First-principles data

Crystal  Space group  Theory  Remark  Energy of formation [eV/atom]
LaY  P-6m2  SevenNet-0 (machine-learned potential)  -  0.02
Si₅GeSn₄  Cm  MACE-MPA-0 (machine-learned potential)  -  0.11
LaYRu₆B₄  P6/mmm  RPBE  doubtful: it includes the strain energy of another functional's geometry  -0.40
Zn₃CdTe₄  P-43m  PET-OMAD-S (machine-learned potential)  -  -0.39